compound & space group & case & theory & remark & result \\
\hline
NaSnGaF$_6$ & P312, No. 149 & neutral Cu$_{\mathrm{i}}$, 27-atom cell, from the pure elements & GGA-PBEsol & - & defect formation energy 3.16 eV \\
Sr$_2$PdGa$_3$ & P-6m2, No. 187 & neutral H$_{\mathrm{i}}$, 24-atom cell & GGA-PBEsol & - & density of states within about 0.4 eV of the Fermi energy 0.529 states/eV per atom \\
Sr$_3$Ca$_3$As$_4$P$_2$ & P-62m, No. 189 & neutral V$_{\mathrm{P}}$, 36-atom cell & BLYP & doubtful & computed max. energy gap near E$_F$ 0.234 eV \\
Pd$_4$Si & P4/nbm, No. 125 & (100) surface, 11.0 Å film & GGA-PBEsol & - & surface formation energy 2.01 J/m2 \\
Na$_2$ZrTeO$_6$ & R-3, No. 148 & (11-20) surface, 5.5 Å film & SevenNet-l3i5+D3(BJ) (machine-learned potential) & - & surface formation energy 1.21 J/m2 \\
NbN (niobium nitride) & P-62m, No. 189 & neutral N$_{\mathrm{i}}$, 36-atom cell, N-rich & HSE & doubtful: it includes the strain energy of another functional's geometry & defect formation energy 1.09 eV \\
NiPt3Ge2 & Pmc21 & - & HSE & - & computed electronic band gap 0.00 eV \\
Al$_2$SSe$_2$ & Imm2, No. 44 & (100) surface, 11.4 Å film & rMS-RPBEl & - & VBM depth below vacuum 6.37 eV \\
SrSnS$_2$ & P2$_1$/m, No. 11 & (110) surface, 8.8 Å film & r²SCAN & - & CBM depth below vacuum 2.61 eV \\
BiSbSeTe2 & - & Br substituting for Te (next to 3 Bi) in a sheet, 7.14% Br & LDA & doubtful & WF 4.09 eV \\
CaThBr$_6$ & Pmma, No. 51 & - & SevenNet-0+D3(BJ) (machine-learned potential) & - & atomic volume 28.8 A^3/atom \\
AlB$_2$ (aluminum diboride) & P6/mmm, No. 191 & (10-11) surface, 10.2 Å film & SevenNet-l3i5 (machine-learned potential) & - & surface formation energy 1.31 J/m2 \\